DFT results

When an In atom (with a share of the trapped electrons; neighbours O at 2.11, 2.13 and 2.18 Å; nearest metal In at 2.88 Å; 3.01 Å from the defect) at interstitial H (charge -1; as a hydroxyl; nearest metals Ga at 2.6 Å, In at 2.7 Å, In at 2.8 Å, In at 3.0 Å and In at 3.4 Å) in amorphous oxide with a metal composition of In:Ga:Zn = 3:2:1 is calculated with LAK on r2SCAN geometries (remark: such values missed their lab check, which had only other elements; a learned potential made the glass; it may ionize in a larger cell; metals trap two of the electrons, and in HSE06 such forms are almost never as stable as charge +1), the ¹¹⁵In NQCC (C_Q) is 169 MHz and the ηQ is 0.19. We ran r2SCAN on oxygen trapped by the boron vacancy in hexagonal HfB₂ (#191) (O next to 1 B) (remark: not checked against measurements) and found that its Eb of interstitial O to the vacancy (no ZPE, Eb > 0 for attraction) is 2.92 eV and its interstitial O–vacancy binding energy including zero-point energy (positive = attractive) is 2.96 eV. When the reaction Ir(C2H4)2(acac)* → Ir(C2H4)(acac)* + C2H4* on Ir(100) (acac: acetylacetonate) is calculated with rev-vdW-DF2 (remark: it probably has a faster way to split), the r(Ir···C) of the scissile bond in the transition structure is 2.31 Å, the transition-state imaginary-mode wavenumber with immobile slab atoms, sign dropped is 149 cm-1, the Bader charge on the adsorbate in the transition state (net) is -0.29 e and the zero-point energy correction to the forward activation energy is -0.04 eV. When the complex formed by a cadmium dopant on a gallium site and a sulfur dopant on a nitrogen site in wurtzite GaN (#186) (charge +1, spin 1/2, about C1 symmetry, nucleus: N with 3 Ga at 1.94 to 1.95 Å and 1 Cd at 2.21 Å, with the most spin) is calculated with r2SCAN on HSE06 geometries, the e²Qq/h (¹⁴N) is 1.45 MHz and the net spin within the atom's Voronoi cell is 0.279 electrons. When Ga-site Sn with added F close to the a-Al₂O₃/a-InGaZnO₄ interface (0.6 Å into the amorphous InGaZnO4 from interface 1) is calculated with HISS (remark: one site in one model; the passivant doesn't stay bonded at the defect; its depth differs with its charge; not checked against measurements), the F binding energy with EF at midgap of a-InGaZnO₄ (free-atom reference, positive = bound) is 2.98 eV and the F binding energy with EF at the conduction band edge of a-InGaZnO₄ (free-atom reference, positive = bound) is 4.76 eV. When the reaction Si2H6* → SiH3SiH2* + H* on Si-terminated Mo3Si(110) precovered with 3.7 N(CH3)2 per nm² (1.35 nm² cell) is calculated with harmonic transition-state theory on optB88-vdW//rev-vdW-DF2 (remark: the same calculation in rev-vdW-DF2 missed its lab check on clean surfaces' barriers; the saddle has no imaginary mode on a rigid slab; the layer rearranges into a higher form than its reference, and a lower one may exist; the search may have missed a lower arrangement of the layer), the common logarithm of the reaction probability per surface collision from the gas phase at 300 °C, layer blocking not included is 0.0. We ran ωB97X-D3(BJ) on gaseous WH4Br and found that its net dipole moment is 0.77 D. We ran harmonic transition-state theory on optB88-vdW//rev-vdW-DF2 on the reaction PF2* → PF* + F* on Si-terminated Mo5Si3(110) (remark: the same calculation in rev-vdW-DF2 missed its lab check on barriers) and found that its log10 kf(200 °C) in s⁻¹ is 4.0, its log10 kf(300 °C) in s⁻¹ is 5.5, its log10 kf(400 °C) in s⁻¹ is 6.6 and its common logarithm of the rate constant of the back reaction in s⁻¹ per site, at 300 °C and unit coverages is 4.0. When a C atom (bonded to 3 H and N; one of 3 alike) of intact adsorbed Hf(NEtMe)4 on hydroxylated monoclinic HfO2(-111), with 2.3 terminal OH and 2.3 bridging OH per nm² (coverage 0.76 per nm²) is calculated with HSE06 ΔSCF on r2SCAN+rVV10 geometries (remark: not checked against measurements), the core-level C 1s binding-energy shift relative to C bonded to 3 H and N in gaseous Hf(NEtMe)4, a mean over 4 such atoms is -0.57 eV. When the reaction Al(acac)(CH3)* → Al(CH3)* + acac* on Al/Cu-terminated η2-CuAl(001) (axes b < c < a) (acac: acetylacetonate) is calculated with rev-vdW-DF2 (remark: this method missed its lab check), the Ea from the adsorbed reactant is 1.76 eV. We ran ωB97M-V/C-PCM//B3LYP-D4 with no outer waters on the aqueous half-reaction [WOCl2(OH)(H2O)2] + H⁺ + e⁻ ⇌ [WCl2(OH)2(H2O)2] (remark: the same calculation in ωB97M-V/SMD missed its lab check) and found that its standard half-cell reduction potential versus SHE is -0.42 V. We ran ωB97X-D3(BJ) on the reactant complex of the gas-phase abstraction Si(CH3)3(N(CH3)2) + Br → Si(CH2)(CH3)2(N(CH3)2) + HBr (doublet) and found that its scissile C–H bond distance is 1.10 Å, its Mayer bond order for the carbon–hydrogen bond that undergoes cleavage in the reaction is 0.92, its r_Br–H (bond formed during the reaction) is 3.03 Å and its Br–H Mayer BO (bond made in the reaction) is 0.00.